| crystal | space group | theory | result |
|---|---|---|---|
| BaEu4Li | P4/mmm, No. 123 | SevenNet-l3i5 (machine-learned potential) | stiffness matrix element C44 8.54 GPa; isotropic Poisson ratio (VRH) 0.248; longitudinal sound velocity vl (polycrystalline) 1.903 km/s; isotropic aggregate VS 1.101 km/s; θD^el 102.6 K |
| CrSnO2 | P6_3/mmc, No. 194 | PBEsol | stiffness matrix element C44 28.53 GPa; largest atomic spin magnetic moment 2.551 Bohr magnetons; isotropic Poisson ratio (VRH) 0.334; longitudinal sound velocity vl (polycrystalline) 5.842 km/s; isotropic aggregate VS 2.918 km/s; θD^el 413.4 K |
| Sc2Ru3Ir | R-3m, No. 166 | SevenNet-l3i5 (machine-learned potential) | stiffness matrix element C44 33.35 GPa; isotropic Poisson ratio (VRH) 0.400; longitudinal sound velocity vl (polycrystalline) 5.018 km/s; isotropic aggregate VS 2.045 km/s; θD^el 270.1 K |
| MgCu2Zn4 | I4/mmm, No. 139 | PET-OMAD-S (machine-learned potential) | stiffness matrix element C44 19.32 GPa; isotropic Poisson ratio (VRH) 0.358; longitudinal sound velocity vl (polycrystalline) 4.394 km/s; isotropic aggregate VS 2.068 km/s; θD^el 287.3 K |
| Li4BaP2 | R-3m, No. 166 | PET-OMAD-S (machine-learned potential) | stiffness matrix element C44 25.02 GPa; isotropic Poisson ratio (VRH) 0.194; longitudinal sound velocity vl (polycrystalline) 5.265 km/s; isotropic aggregate VS 3.245 km/s; θD^el 401.9 K |
| Ga3Al2N2As3 | R3m, No. 160 | SevenNet-l3i5 (machine-learned potential) | stiffness matrix element C44 22.43 GPa; isotropic Poisson ratio (VRH) 0.359; Vickers hardness (empirical model) 3.760 GPa; longitudinal sound velocity vl (polycrystalline) 4.930 km/s; isotropic aggregate VS 2.313 km/s; θD^el 293.6 K |
| KAg3TiSe4 | P-43m, No. 215 | PBEsol+SOC | stiffness matrix element C44 0.35 GPa; isotropic Poisson ratio (VRH) 0.461 |
| MoPt8 | I4/mmm, No. 139 | EAM (force field) | stiffness matrix element C44 71.87 GPa; isotropic Poisson ratio (VRH) 0.400; longitudinal sound velocity vl (polycrystalline) 4.073 km/s; isotropic aggregate VS 1.664 km/s; θD^el 226.7 K |
| V3Mo3Ge2 | R32 | MACE-MPA-0 (machine-learned potential) | stiffness matrix element C44 108.2 GPa; isotropic Poisson ratio (VRH) 0.278; longitudinal sound velocity vl (polycrystalline) 6.183 km/s; isotropic aggregate VS 3.427 km/s; θD^el 467.7 K |
| SrCoO6Cl | P312, No. 149 | PET-OMat-S (machine-learned potential) | stiffness matrix element C44 37.44 GPa; isotropic Poisson ratio (VRH) 0.302; longitudinal sound velocity vl (polycrystalline) 6.473 km/s; isotropic aggregate VS 3.446 km/s; θD^el 500.6 K |
| Na2InAsI6 | R3, No. 146 | PET-OMAD-S (machine-learned potential) | stiffness matrix element C44 8.68 GPa; isotropic Poisson ratio (VRH) 0.348; longitudinal sound velocity vl (polycrystalline) 2.258 km/s; isotropic aggregate VS 1.091 km/s; θD^el 108.7 K |
| Ca2PI | R-3m, No. 166 | PET-OMAD-S (machine-learned potential) | stiffness matrix element C44 19.06 GPa; isotropic Poisson ratio (VRH) 0.240; longitudinal sound velocity vl (polycrystalline) 4.233 km/s; isotropic aggregate VS 2.475 km/s; θD^el 267.4 K |